Simulation summary

| compound | symmetry | system | method | remark | result |
|---|---|---|---|---|---|
| GeSnS3Se | Pm | - | MS0 | - | computed band gap 0.77 eV |
| Mg2Zn3CdS2Se4 | P1 | -4.5% biaxial strain in the (100) plane | HSE06 hybrid DFT | - | computed band gap 2.72 eV |
| In2ZrCl6 | P-3m1 | - | SevenNet-l3i5 (machine-learned potential) | - | V/N 32.5 Å3/atom |
| ordered Ga0.75Al0.25P0.5As0.5 | R3m | +2% biaxial strain in the (11-20) plane | r2SCAN meta-GGA | - | lattice strain Δd/d_0 of the (11-20) planes -0.954 % |
| Ti2V3Mn | R-3m | - | HSE12 | - | computed band gap 0.00 eV |
| SrHgSi | P63/mmc | - | DFT (PBEsol) | - | V/N 25.4 Å3/atom |
| LaIr3Ge2 | P6/mmm | - | optB88-vdW | - | E_f -0.65 eV per atom |
| platinum | I4/mmm | - | SCAN | - | N(E) within ~0.2 eV of E_F 0.938 states/eV per atom; mean Fermi speed 7.773 10⁵ m/s |
| ordered W0.5Mo0.5Ge2 | Cmmm | - | HSE06 hybrid DFT | doubtful: it includes the strain energy of another functional's geometry | E_f -0.06 eV per atom |
| RbLi2CuSe2 | I4mm | - | r2SCAN meta-GGA | - | V/N 24.6 Å3/atom |
| Mo2Ni | I4/mcm | on the lattice of Ta2Ni | r2SCAN meta-GGA | - | frequency of the lowest Γ-point optical mode (negative values denote imaginary frequencies) 88.01 cm^-1 |
| ordered Hf0.5Zr1.5Au | P4mm | - | DFT (PBEsol) | - | bulk elastic modulus 135 GPa |
| ordered Ba0.5Sr0.5Fe2P2 | Cmmm | - | PET-OMAD-S (machine-learned potential) | - | S-wave velocity of the polycrystalline material 3.182 km/s; Debye characteristic temperature from elastic data 411.7 K |
| GaAg3 | P-6m2 | on the lattice of AuAg3 | DFT-LDA | - | computed band gap 0.00 eV |
| NaYIn2Cl6 | R3 | on the lattice of NaScIn2Cl6 | r2SCAN meta-GGA | - | computed band gap 3.77 eV |
| Ga2SnPbSe2 | R3m | - | rVV10 | doubtful: the cells may differ in a second way, such as a distortion that only some of them made, so their differences needn't come from the stated change | frequency of the lowest Γ-point optical mode (negative values denote imaginary frequencies) 18.60 cm^-1 |
| Pb5STe4 | R3m | - | DD-r2SCANH | - | computed band gap 1.27 eV |
| MnFeNiGa | F-43m | at 5 GPa | HSE06 hybrid DFT | - | computed band gap 0.00 eV |
| TaTiMoS6 | P3m1 | - | HSE06+D3(BJ) | - | N(E) within ~0.2 eV of E_F 0.251 states/eV per atom |
| K2HfCl2I4 | C2/m | -2.4% uniaxial strain along [001] | r2SCAN meta-GGA | - | computed lowest direct bandgap 2.479 eV |
| PdGeF6 | R-3m | - | PBEsol+DMFT | - | largest persistent d-electron local moment in the paramagnet 0.052 Bohr magnetons; largest instantaneous d-shell magnetic moment 1.023 Bohr magnetons |
| ordered In0.4Ga0.6P0.8Sb0.2 | R3m | - | r2SCAN meta-GGA | - | frequency of the lowest Γ-point optical mode (negative values denote imaginary frequencies) 39.67 cm^-1 |
| YSc3C2Te2 | P3m1 | - | r2SCAN meta-GGA | - | E_f -1.07 eV per atom |
| Zr2InN | R3m | - | HSE06 hybrid DFT | - | V/N 17.3 Å3/atom |